HISS run on ZrTiNSe (No. 187) finished: calculated bandgap energy = 0.00 eV
LDA run on TiW3 (No. 63) finished: calculated bandgap energy = 0.00 eV